{"formula": "Si(CH3)2(N(C(CH3)(NCH3))(CH3)) adsorbed on Ru(0001)", "xc": "rev-vdW-DF2", "q_ads (Bader) [e]": -0.16, "work function change upon adsorption at one adsorbate per 1.02 nm² [eV]": -1.41, "wavenumber of the stiffest harmonic adsorbate mode [1/cm]": 3060}
{"formula": "AlMe2Cl adsorbed on α-quartz SiO2(0001) with 9.7 F per nm²", "case": "non-dissociative adsorption, θ = 0.70 nm⁻²", "xc": "r²SCAN+rVV10", "remark": "at best metastable, as a reacted form is lower in r2SCAN+rVV10", "adsorbate net charge from Bader analysis [e]": 0.05, "vacuum level shift upon adsorption [eV]": 0.18}
{"formula": "COOH adsorbed on Mo(110) precovered with 7.1 F per nm²", "case": "1.12 nm² cell", "xc": "rev-vdW-DF2", "q_ads (Bader) [e]": -0.82, "ΔΦ_ads [eV]": -0.12, "wavenumber of the stiffest harmonic adsorbate mode [1/cm]": 3529}
{"formula": "CH2NH2(ads) on Ir(111)", "xc": "rev-vdW-DF2", "q_ads (Bader) [e]": 0.06, "work function change upon adsorption at one adsorbate per 1.03 nm² [eV]": -1.03, "wavenumber of the stiffest harmonic adsorbate mode [1/cm]": 3415}